Formula; Space group; Case; Theory; Remark; Result
2×1-reconstructed Si0.5Ge0.5(100) surface, one F per dimer atom; -; etch step (*Ge)2(*GeF)SiF + F(g) → (*Ge)(*GeF)SiF2 + *Ge• (F• breaking the Si-Ge back bond, from the Si side), one Si at the site coordinated before the step to F at 1.59 Å and Ge at 2.38, 2.39 and 2.46 Å, 1.22 nm² simulation cell; r2SCAN+rVV10; "this method missed its lab check on barriers; no saddle was found; one random arrangement of the alloy; semilocal DFT tends to lower or remove radicals' barriers"; energy barrier from the start of the reaction path 0.00 eV
Ni diffusion along the Σ11 (113)[1-10] symmetric tilt grain boundary in fcc Rh; -; -; PBEsol; the same calculation in r2SCAN missed its lab check; segregation energy from the Rh lattice interior, most stable bulk site as reference (negative = stable segregation) -0.10 eV
Mn-for-Al substitution at the coincidence-site-lattice interface of θ-CuAl2(001) (Al-terminated) and TiN(001); -; lowest-energy site, one solute atom per 0.72 nm², 1:4 surface unit cell match, twist angle 0°, TiN strain 0.3% and 0.3%; r2SCAN; an idealized interface, with no sites tried inside the TiN; "shortest Mn-N distance from the solute 1.98 angstrom; shortest Mn-Cu distance from the solute 2.54 angstrom; shortest Mn-Al distance from the solute 2.69 angstrom; Bader charge of the manganese solute 0.24 e; Hirshfeld magnetic moment of the Mn solute 3.51 Bohr magnetons; Voronoi volume V_V of solute Mn 15.1 Å3"
Zr diffusion along the Σ3 (111)[1-10] symmetric tilt grain boundary in fcc Cu; -; -; RPBE; the same calculation in r2SCAN missed its lab check; "E(substitutional Zr) − E(most stable Zr state there) 0.00 eV; E(Zr_Cu + V_Cu pair) − E(most stable Zr state there) 0.77 eV"
H/AlN(000-1); -; reaction GaH(g) + H* → GaH2* (insertion in a surface bond) at a surface N atom, H adatoms at 0.75 per surface atom, 1.00 nm² cell; transition-state theory on r2SCAN+rVV10; not checked against measurements; "decadic logarithm of the rate per available site in 1/s, from the gas phase over the barrier, at 1 Torr and 1100 °C 4.5; decadic logarithm of the rate per available site in 1/s, from the gas phase over the barrier, at 1 Torr and 1350 °C 4.4; decadic logarithm of the rate per available site in 1/s, from the gas phase over the barrier, at 1 Torr and 1600 °C 4.3; log10 of the surface reaction rate constant in s⁻¹, starting from the adsorbed state, at 1100 °C 9.0; log10 of the surface reaction rate constant in s⁻¹, starting from the adsorbed state, at 1350 °C 9.7; log10 of the surface reaction rate constant in s⁻¹, starting from the adsorbed state, at 1600 °C 10.2"
the reaction Zr(cyclo[C(CH2)CHCHCHCH])(MeCp)* → Zr(MeCp)* + cyclo[C(CH2)CHCHCHCH]* on Si-terminated ZrSi2(021) (axes c < a < b); -; -; rev-vdW-DF2; this method puts whole depositions too far uphill; surface reaction energy ΔE, each adsorbate in its own cell -0.43 eV
monoclinic Ga2O3; -; (Ti(Ga) + Li(Ga)) complex, charge 0, spin 1/2, on the Ga site with 4 O at a mean 1.84 Å and the Ga site with 6 O at a mean 2.00 Å, about C1 symmetry, nucleus: O with 3 Ga at 1.85 to 2.00 Å, 2.51 Å from the atom with the most spin; HSE06; -; PAW-sphere p spin population of the atom 0.112 electrons
4H-CSi; #186; Ir(Si), 4H polytype, charge -2, spin 3/2, on the hexagonal site of Si, about C3v symmetry, nucleus: C with 3 Si at 1.82 to 1.83 Å and 1 Ir at 2.08 Å, 2.08 Å from the atom with the most spin; DD-PBE0 on HSE06 geometries; -; "A_iso(¹³C) 3.72 MHz; b(¹³C) (where A∥ = a + 2b) 2.77 MHz; atomic spin population (Voronoi partitioning) 0.153 electrons"
the gas-phase reaction [Sr(NEt2)2]2 → 2 Sr(NEt2)2; -; -; a collision-limit estimate on ωB97M-V//PBE0-D3(BJ); not checked against measurements; "log10 of an upper bound on the high-pressure rate constant in s⁻¹ at 200 °C -4.6; log10 of an upper bound on the high-pressure rate constant in s⁻¹ at 300 °C -0.1; log10 of an upper bound on the high-pressure rate constant in s⁻¹ at 400 °C 3.1"
the reaction SiBr2* → SiBr* + Br* on Si-terminated NbSi2(10-12) precovered with 15.6 Si per nm²; -; 1.53 nm² cell; RPBE//rev-vdW-DF2; "not checked against measurements; the surface itself rearranges; an adsorbed state may be short-lived; the layer rearranges into a lower form than its reference; the layer has a lower arrangement that the search missed; the layer is metastable"; surface reaction energy ΔE, each adsorbate in its own cell -0.30 eV
gas-phase insertion transition state [SiHCl3···SiHCl]‡ leading to SiH2ClSiCl3; -; on the singlet potential energy surface; ωB97X-D3(BJ); -; "absolute frequency of the imaginary mode 232 cm⁻¹; Hirshfeld charge of the first reactant fragment 0.00 e"
clean Ta-terminated θ-TaN(0001); -; ordered monolayer of the phosphonic acid C4H11O3P (R-PO(OH)2 → RPO3H* + ½ H2, R = butyl); r2SCAN+rVV10 on rev-vdW-DF2 geometries; "not checked against measurements; the uncoated surface has a lower, rebuilt form; a small difference, which magnifies errors; at one density or more, a head's P has sunk onto the metal, so it's no plain phosphonate; at one density or more, a proton has passed between the heads, so the equation gives their average form"; energy change per molecule added on taking the packing density from 3.84 to 4.48 per nm² (negative if energy is released) -2.6 eV
gaseous Ga(NEtMe)2; -; name: bis(ethylmethylamido)gallium; G0W0@ωB97X-D3(BJ)//ωB97X-D3(BJ); not checked against measurements; "binding energy of the occupied level numbered 25 from the HOMO, degenerate sets counted once 25.3 eV; binding energy of the occupied level numbered 26 from the HOMO, degenerate sets counted once 27.3 eV"
HfO2; #14; (010) slab, monoclinic baddeleyite (a < b < c, β = 100°), 15.5 Å thick slab, 1×1 surface cell relaxed, cut across a 0.08 Å interplanar gap, symmetric O termination, O atom lying 0.01 Å beneath the outermost atom; r2SCAN; "may depend on the slab's thickness; the slab may have begun to change phase, so it may depend on the thickness"; "vertical shift from the bulk lattice site (positive towards the vacuum) 0.03 angstrom; lateral displacement relative to the bulk-terminated position 1.08 angstrom; QTAIM atomic charge -1.24 e; closest O-Hf contact 1.978 angstrom"
octafluorocyclobutane adsorbed on fluorinated wurtzite ZnO(10-10), with 11.9 F per nm²; -; coverage 0.75 per nm², intact; r2SCAN+rVV10; the surface is metastable, as it has a lower form; "E_def(surface) 0.04 eV; adsorbate contribution to the deformation energy 0.02 eV; E_int between the deformed adsorbate and surface -0.64 eV; E_ads,nl (nonlocal dispersion part of the adsorption energy) -0.33 eV"
BN; F-43m; C on N's site next to Mg on B's site, in its lowest form at each charge; DD-r2SCAN; not checked against measurements; "donor level (1+/0) above E_v 0.37 eV; pressure dependence of the (+1/0) level above E_V, d(E_T − E_V)/dP -6 meV/GPa; d(E_C − E_T)/dp, +1/0 level 10 meV/GPa"
substitutional As at a top-layer Al site of the Al-terminated NiAl(100) surface; -; -; r2SCAN+rVV10 on rescaled rev-vdW-DF2 geometries; "the same calculation in rev-vdW-DF2 missed its lab check on pure metals; the clean slab may be magnetic; metastable, as the impurity lies lower away from the site"; formation energy of substitutional As at the Al site relative to AsH3(g) − 3/2 H2(g) and Al(s) -0.66 eV
reaction Si3H8* → SiH3SiH2* + SiH3* on Ni-terminated δ-Ni2Si(100) (axes b < a < c) precovered with 2.9 CH2CHCH2 per nm²; -; simulation cell of 1.05 nm² in the surface plane; rev-vdW-DF2; "this method missed its lab check on clean surfaces' barriers; the layer rearranges into a higher form than its reference, and a lower one may exist; an adsorbate has partly split"; reverse activation energy relative to the separately adsorbed products 1.45 eV
amorphous Hf2Si2O5N2; -; reaction Hf-O + H2 → Hf-H + H-O of one molecule with one Hf-O bond, at one 2.17 Å bond picked as typical, with the attacked Hf bonded to 6 O and 1 N, and the leaving O to 1 Si and 2 Hf at angles of 98° and 121° to the bond; PBE0-D3(BJ) on r2SCAN+rVV10 geometries; "barely checked against measurements; a learned potential made the glass; other bonds change too; probably about 0.2 eV too low, to judge by coupled cluster on molecules; the search is unsure in glasses with a metal; the attacked bond doesn't fully break"; barrier height ΔE‡ relative to the infinitely separated molecule and glass 1.70 eV
SiH3 on CH2CHCH2-covered, Si-terminated NiSi2(111) (CH2CHCH2 coverage 5.2 nm⁻²); -; simulation cell of 1.15 nm² in the surface plane; r2SCAN+rVV10//rev-vdW-DF2; "the same calculation in rev-vdW-DF2 missed its lab check on clean surfaces; the surface itself rearranges; the layer has a lower arrangement that the search missed; the search may have missed a lower arrangement of the layer"; "formation energy (reference species: SiH4(g), H2(g)) -0.37 eV; change in adsorption energy relative to the clean surface (positive = weaker binding) 0.39 eV"
Si-N bond breaking by H2O, with assistance from H3PO4, in the water-solvated Si(NH2)3-NHBH2 cluster model of SiBN; -; explicit solvation by 3 further H2O, 1 mol dm⁻³ etchant, by an associative mechanism; PBE0-D3(BJ)/SMD//B3LYP-D4; this method missed its lab check; "complexation free energy at 25 °C (reactant complex minus separated reactants) -20.7 kJ/mol; G(TS1) − G(separated reactants) for Si–O formation at 25 °C 0.0 kJ/mol; relative Gibbs energy of intermediate 1 (adduct, 25 °C, separated reactants = 0) -25.9 kJ/mol; Gibbs free energy of TS2 (2 H transfers) relative to the separated reactants at 25 °C -24.5 kJ/mol; second-intermediate free energy referenced to the free reactants (adduct, 25 °C) -71.7 kJ/mol; ΔG(INT3, adduct) vs. separated reactants at 25 °C -57.2 kJ/mol"
non-crystalline HfO2 layer over a non-crystalline InGaZnO4 underlayer; -; "O atom (bonded to 1 H at 0.97 Å, 2 Zn at 1.96 to 2.05 Å and 1 Ga at 2.09 Å; bonded to the added H; 1.1 Å into the amorphous InGaZnO4 from the interface) at interstitial H (charge +1; 1.0 Å into the amorphous InGaZnO4 from the interface) in a stack"; PBEsol ΔSCF on HSE06 geometries; "atoms' shifts narrowly missed their lab check; one small model of the interface"; "ΔBE (O 1s, same atom, with defect minus without) 2.33 eV; initial-state part of the defect-induced O 1s BE shift (same atom, with vs. without the defect) 1.75 eV; final-state relaxation contribution to the O 1s BE shift vs. the same atom with no defect 0.58 eV"
gaseous MnCp(CO)2(N2); -; name: dicarbonyl(cyclopentadienyl)(dinitrogen)manganese; binary-encounter-Bethe (BEB) theory on Hartree-Fock orbitals with an ωB97M-V threshold; not checked against measurements; "electron-impact ionisation rate coefficient for Maxwellian electrons at kT = 2 eV 7e-16 m³/s; electron-impact ionisation rate coefficient for Maxwellian electrons at kT = 3 eV 4.3e-15 m³/s; electron-impact ionisation rate coefficient for Maxwellian electrons at kT = 5 eV 2.5e-14 m³/s; electron-impact ionisation rate coefficient for Maxwellian electrons at kT = 10 eV 1.3e-13 m³/s"
cobalt on the Sc sublattice at the Σ5 (310)[001] symmetric tilt grain boundary in L1₂-ordered Al3Sc; -; solute coverage 1.89 atoms/nm²; PBEsol + Landauer transport; "the same calculation in r2SCAN missed its lab check on pure metals' clean boundaries; may not be converged"; "increase in resistance-area product over the clean boundary 0.32 fΩ m²; RA product 2.08 fΩ m²; mean electron reflection probability 54.7 %; Landauer conductance per unit area 0.2633 ×10¹⁵ S/m²"
silicon oxidation by aqueous H2O2 in the cluster approximation (Si-Si bond of SiF3-SiH(SiH3)2); -; multistep oxidation in 1 M etchant with 3 extra explicit solvent waters; r2SCAN-D4/SMD//B3LYP-D4; "this method missed its lab check; the change with temperature is unreliable"; log10 of the Eyring rate constant per bond (s⁻¹) at 80 °C and 1 M etchant 7.4
CH3CCH2(ads) → CH2CCH2(ads) + H(ads) on Al/Cu-terminated η2-CuAl(001) in the b < c < a axis setting; -; -; rev-vdW-DF2; -; "C-H bond length in the transition state (breaking bond) 1.59 angstrom; transition-state imaginary-mode wavenumber with immobile slab atoms, sign dropped 1076 cm⁻¹; q_Bader(ads) at the TS -1.50 e; ZPE correction to E_a,fwd -0.16 eV"
the reaction SiH2I2* → SiHI2* + H* on Co/Si-terminated CoSi(100) precovered with 1.3 iPr-amd per nm²; -; 1.56 nm² cell, iPr-amd: N,N'-diisopropylacetamidinate; RPBE//rev-vdW-DF2; "the clean surface's cell may differ in width; the clean surface's value is doubtful"; change in apparent activation energy relative to the clean surface, both measured from the gas phase 0.64 eV
NTi; #225; Rh diffusing interstitially; optB86b-vdW on r2SCAN geometries; not checked against measurements; "3D migration barrier 0.50 eV; transition-state solution energy of Rh, highest saddle, vs. elemental bulk Rh 9.86 eV"
Ni(CO)4 adsorbed on the mixed nickel/silicon-terminated (111) face of NiSi already covered with 5.2 chlorine atoms per square nanometer; -; simulation cell of 1.16 nm² in the surface plane; rev-vdW-DF2; "this method missed its lab check on clean surfaces; an adsorbed state may be short-lived"; adsorption energy E_ads (negative = bound) -0.36 eV
hydrogenated amorphous SiC with 42 atomic percent hydrogen (simulated as Si40C44H60); -; reaction Si-CH3 + HBr → Si-Br + CH4 of one molecule with one Si-CH3 bond, for cleavage of one typical Si–C bond of length 1.89 Å, Si center bound to 4 C, departing C bound to 3 H and 1 Si, angles at C of 111°, 111° and 112° to the bond; PBE0-D3(BJ) on r2SCAN+rVV10 geometries; "not checked against measurements; the glass is a bond-switching model"; ΔE(free molecule + empty glass → pre-reaction complex) 0.66 eV
o-ZrO2 (Pca2₁, polar) with 1.56% of O sites vacant and uncompensated; -; (001)-oriented film under +2% in-plane biaxial strain, Zr32O63 cell, homogeneous switching through the tetragonal structure; LDA; not checked against measurements; "end-point energy difference of the switching path (final minus initial) at fixed dopant arrangement 0.2 meV per formula unit; ½ΔP on switching, c-axis component 52.0 μC cm⁻²"
Ni2Al3; P-3m1; free-standing 0.42 nm thick (10-10) film, 4 atomic layers, both faces Al-terminated, 300 K, current along [0001]; RPBE on rescaled r2SCAN geometries; "not checked against measurements; very sensitive to the Fermi level"; "G_ball/W 0.809 G₀/nm; G_ballistic/A 0.148 ×10¹⁵ S/m²; Sharvin conductance per unit area relative to the bulk value 0.330; ratio of electrical conductivity to that of the bulk for a common constant relaxation time 0.190"